crystal	space group	case	theory	remark	change in boron 1s binding energy from its perfect-crystal value [eV]
h-BN	P63/mmc	B on N's site next to a vacancy of N, at the measured lattice, charge +1, atom: B with 2 N at 1.37 to 1.38 Å, 1.6 Å from the defect	HSE06 ΔSCF on r2SCAN geometries	such values missed their lab check, which had only other elements	2.28